crystal, symmetry, system, theory, remark, energy of substitution [eV]
rhombohedral TiBiFe₂O₆, R3, "Co-on-Fe substitution (Co_Fe) (6-fold site), 1/8 substitution", GGA-PBEsol, not the ground state, 0.56